DFT results

At the r²SCAN level, Rh2ScSi2 [I4/mmm] shows a ⟨V_Bader⟩(Sc) of 11.4 Å3, a ⟨V_Bader⟩(Rh) of 19.0 Å3 and a ⟨V_Bader⟩(Si) of 13.7 Å3.
According to r²SCAN+rVV10, C12H16O5 [P-1] has a ⟨V_Bader⟩(C) of 9.4 Å3, a ⟨V_Bader⟩(H) of 5.9 Å3 and a ⟨V_Bader⟩(O) of 13.7 Å3.
According to r²SCAN, Li5O6Os [C2/m] has a ⟨V_Bader⟩(Li) of 2.8 Å3, a ⟨V_Bader⟩(Os) of 9.2 Å3 and a ⟨V_Bader⟩(O) of 13.2 Å3.
According to r²SCAN+rVV10, I3IrY3 [P21/m] has a ⟨V_Bader⟩(Y) of 17.0 Å3, a ⟨V_Bader⟩(Ir) of 34.8 Å3 and a ⟨V_Bader⟩(I) of 45.5 Å3.
At the r²SCAN level, La2Rh2Zn [P4/mbm] shows a ⟨V_Bader⟩(La) of 21.5 Å3, a ⟨V_Bader⟩(Rh) of 23.3 Å3 and a ⟨V_Bader⟩(Zn) of 21.3 Å3.
According to r²SCAN, IrNSr [P42/mmc] has a ⟨V_Bader⟩(Sr) of 17.2 Å3, a ⟨V_Bader⟩(Ir) of 26.1 Å3 and a ⟨V_Bader⟩(N) of 12.4 Å3.
According to r²SCAN, Na6Mo10O33 [P-1] has a ⟨V_Bader⟩(Na) of 9.2 Å3, a ⟨V_Bader⟩(Mo) of 9.3 Å3 and a ⟨V_Bader⟩(O) of 15.6 Å3.
According to r²SCAN, Au2CaPd5 [I4/mmm] has a ⟨V_Bader⟩(Ca) of 10.9 Å3, a ⟨V_Bader⟩(Pd) of 16.6 Å3 and a ⟨V_Bader⟩(Au) of 19.0 Å3.
According to r²SCAN, C3Ga3Sc2Ti4 [C2/c] has a ⟨V_Bader⟩(Sc) of 11.1 Å3, a ⟨V_Bader⟩(Ti) of 9.7 Å3, a ⟨V_Bader⟩(Ga) of 23.0 Å3 and a ⟨V_Bader⟩(C) of 14.1 Å3.
According to r²SCAN, Ag9Zn2Ga [P4/mmm] has a ⟨V_Bader⟩(Ag) of 17.4 Å3, a ⟨V_Bader⟩(Zn) of 13.8 Å3 and a ⟨V_Bader⟩(Ga) of 15.5 Å3.
According to r²SCAN, GeIrNi [Pnma] has a ⟨V_Bader⟩(Ni) of 10.5 Å3, a ⟨V_Bader⟩(Ir) of 17.3 Å3 and a ⟨V_Bader⟩(Ge) of 11.3 Å3.
At the r²SCAN level, Al2GaSc [P4/mmm] shows a ⟨V_Bader⟩(Sc) of 11.3 Å3, a ⟨V_Bader⟩(Ga) of 21.8 Å3 and a ⟨V_Bader⟩(Al) of 17.1 Å3.